At the RPBE level, an O vacancy near the interface of amorphous HfO2 on amorphous InGaZn4O7 (1.8 Å into the amorphous InGaZn4O7 from interface 1, total charge 0, reaction: the O vacancy + H2 → 2 H on its cations) (remark: one path at one site in one model; not checked against measurements) shows a relative energy of the final state (zero: separated neutral site and H2 gas molecule) of 1.40 eV. At the r²SCAN level, a vacant O site near the interface of (001)-oriented monoclinic HfO2 on amorphous SiO2 (2.2 Å into the amorphous SiO2 from interface 1, total charge 0, reaction: Si-Si + H2 → Si-H + H-Si) (remark: one path at one site in one model; an end point may not be fully relaxed; may include a change elsewhere in the stack; the path dips below its end; not checked against measurements) shows a relative energy of the final state (zero: separated neutral site and H2 gas molecule) of -0.61 eV. According to HSE06, an O vacancy near the interface of amorphous HfO2 on amorphous InGa3Zn2O8 (0.2 Å into the amorphous HfO2 from interface 1, total charge 0, reaction: the O vacancy + H2 → 2 H on its cations) (remark: one path at one site in one model; may include a change elsewhere in the stack; the products have a lower arrangement; not checked against measurements) has a relative energy of the final state (zero: separated neutral site and H2 gas molecule) of 0.55 eV. At the HSE06+D3(BJ) level, an O vacancy near the interface of amorphous Al2O3 on single-layer MoS2 (1.5 Å into the amorphous Al2O3 from interface 1, total charge 0, reaction: the O vacancy + H2 → 2 H on its cations) (remark: one path at one site in one model; an end point may not be fully relaxed; may include a change elsewhere in the stack; not checked against measurements) shows a relative energy of the final state (zero: separated neutral site and H2 gas molecule) of -0.80 eV. At the HSE06 level, regular network Ga-O bond near the interface of a-InGaZn4O7 with an a-Al2O3 overlayer (0.3 Å into the amorphous InGaZn4O7 from interface 1, total charge 0, reaction: Ga-O + H2 → Ga-H + H-O) (remark: one path at one site in one model; an end point may not be fully relaxed; the products have a lower arrangement; not checked against measurements) shows a relative energy of the final state (zero: separated neutral site and H2 gas molecule) of 1.83 eV. According to HSE06, missing O atom near the interface of amorphous HfO2 with amorphous Al2O3 (0.9 Å into the amorphous Al2O3 from interface 1, total charge 0, reaction: the O vacancy + H2 → 2 H on its cations) (remark: one path at one site in one model; the products have a lower arrangement; not checked against measurements) has a relative energy of the final state (zero: separated neutral site and H2 gas molecule) of -0.29 eV. According to r²SCAN, missing O atom near the interface of amorphous Al2O3 with amorphous InGa3Zn2O8 (2.3 Å into the amorphous InGa3Zn2O8 from interface 2, total charge 0, reaction: the O vacancy + H2 → 2 H on its cations) (remark: one path at one site in one model; not checked against measurements) has a relative energy of the final state (zero: separated neutral site and H2 gas molecule) of -0.03 eV. According to HISS, an O vacancy near the interface of orthorhombic Hf0.5Zr0.5O2(100) on amorphous Al2O3 (0.0 Å into the amorphous Al2O3 from interface 1, total charge 0, reaction: among the atoms of the O vacancy + H2, a step that breaks Al-H and Al-H and forms Zr-H and Hf-H) (remark: one path at one site in one model; the products have a lower arrangement; not checked against measurements) has a relative energy of the final state (zero: separated neutral site and H2 gas molecule) of -1.28 eV.